Formula	Space group	Theory	Remark	Energy of mixing ΔE_mix (reference states: TiAl3 and WAl3, both in space group I4/mmm) [meV/atom]
TiW2Al9	Fmmm	r2SCAN+SOC	doubtful: it includes the strain energy of another functional's geometry	-42.14